First-principles data

Crystal & Space group & System & Method & Remark & Result \\
\hline
HfNi$_{2}$Si$_{2}$ & #139 & - & SG4 & - & DOS near E$_{F}$ (about ±0.4 eV) 0.549 states/eV per atom \\
Ba$_{2}$Mg$_{3}$Al & #166 & neutral barium-on-magnesium antisite defect, 24-atom cell & LAK & - & DOS near E$_{F}$ (about ±0.4 eV) 0.715 states/eV per atom \\
Rh$_{6}$NiAl$_{5}$ & #65 & - & HSE06 hybrid DFT & - & DOS near E$_{F}$ (about ±0.4 eV) 0.136 states/eV per atom; degree of spin polarisation around E$_{F}$ -10.32 %; largest local magnetic moment (spin contribution) 1.413 μ_B \\
Sr$_{2}$Mg$_{5}$Si$_{3}$ & #99 & - & HSE06 hybrid DFT & - & DOS near E$_{F}$ (about ±0.4 eV) 0.207 states/eV per atom \\
Zr$_{2}$C & #164 & - & HSEsol & - & DOS near E$_{F}$ (about ±0.4 eV) 0.506 states/eV per atom \\
Nb$_{3}$Rh & #123 & substitutional tungsten impurity at the niobium site (next to 8 Nb), 1 in 24 & HISS & - & DOS near E$_{F}$ (about ±0.4 eV) 0.587 states/eV per atom \\
Mg$_{2}$Sc$_{3}$Ag & #123 & - & HSE06 hybrid DFT & - & DOS near E$_{F}$ (about ±0.4 eV) 0.662 states/eV per atom; shear modulus (VRH average) 38.55 GPa; Young's modulus (Voigt–Reuss–Hill average) 95.23 GPa; elastic modulus C$_{11}$ 95.53 GPa; elastic modulus C$_{12}$ 44.75 GPa; elastic modulus C$_{13}$ 46.37 GPa \\
Pd9NiSn2 & P4/mmm & - & r²SCAN-L & not the ground state; doubtful & DOS near E$_{F}$ (about ±0.4 eV) 1.035 states/eV per atom \\